Simulation summary

1. tetragonal ordered Ta₀.₅Nb₀.₅Ir (space group P4/mmm): r2SCAN density of states within about 0.2 eV of the Fermi energy 0.758 states/eV per atom
2. hexagonal lanthanum(III) phosphate (LaPO₄) (space group P6₂22): PBE0 calculated VBM–CBM gap 7.92 eV; vs observed: LaPO4 (P21/c): band gap = 8.7 eV
3. monoclinic HfSi₅N₈ (space group Pm): MACE-MPA-0 (machine-learned potential) average volume per atom 11.5 Å³ per atom
4. KPtS6I (space group P312), +1.5% biaxial strain in the (10-10) plane, other dimensions held: PBE density of states within about 0.2 eV of the Fermi energy 0.889 states/eV per atom
5. cubic strontium titanium trioxide (space group Pm3̄m), +2.25% shear strain between [110] and [001]: CHGNet 0.3.0 (machine-learned potential) wavenumber of the lowest-lying optical phonon at the Brillouin zone centre (negative if imaginary) -82.12 cm⁻¹
6. WHfTe₄, 2D sheet, +0.5% biaxial strain in its plane: PBE wavenumber of the lowest-lying optical phonon at the Brillouin zone centre (negative if imaginary) 52.15 cm⁻¹
7. tetragonal Cd₂ZnS₂Se (space group I4̄m2), -1% biaxial strain in the (001) plane: Stillinger-Weber (force field) (remark: without LO-TO splitting) ω_max(Γ) 439 cm⁻¹
8. tetragonal Li₃NbO₈ (space group I4̄2m): MACE-MPA-0 (machine-learned potential) incompressibility 58 GPa
9. tetragonal RuNiGaAl (space group P4mm), -2% biaxial strain in the (001) plane: PBEsol average volume per atom 12.3 Å³ per atom
10. triclinic ordered Hf₀.₇₅Zr₀.₂₅O₂ (space group P1), +1.5% biaxial strain in the (001) plane: GW (G0W0 from PBE) calculated lowest direct bandgap 5.897 eV
11. orthorhombic KBiSn₂O₆ (space group Pmm2): r2SCAN+rVV10 (remark: doubtful) reciprocal of the direction-averaged inverse hole effective mass 1.408 m0
12. cubic triiron silicide (Fe₃Si) (space group Fm3̄m): PET-OMat-S (machine-learned potential) polycrystalline P-wave velocity 6.544 km/s, speed of sound (shear waves, polycrystal) 3.599 km/s, θD from elastic constants 539.5 K; vs observed: Debye temperature = 477 K
13. monoclinic PtPdSi₂ (space group P2₁/m), -1.5% uniaxial strain along [100]: PBE density of states within about 0.2 eV of the Fermi energy 0.234 states/eV per atom
14. trigonal In₄GaAlN₆ (space group P3m1): PBEsol elastic tensor component C44 53.46 GPa, VRH Poisson's ratio 0.316, empirical Vickers hardness estimate 9.515 GPa, polycrystalline P-wave velocity 6.067 km/s, speed of sound (shear waves, polycrystal) 3.148 km/s, θD from elastic constants 436.0 K
15. trigonal ScAl₃O₆ (space group P3̄m1): PBEsol wavenumber of the lowest-lying optical phonon at the Brillouin zone centre (negative if imaginary) 139.7 cm⁻¹, average ε∞ 3.704, polarization-averaged long-wavelength refractive index 1.925, birefringence n∥ − n⊥ relative to the optic axis -0.075
16. diantimony trisulfide (Sb₂S₃), 2D sheet, +1.6% biaxial strain in its plane: PBE (remark: doubtful) reciprocal of the direction-averaged inverse hole effective mass 0.486 m0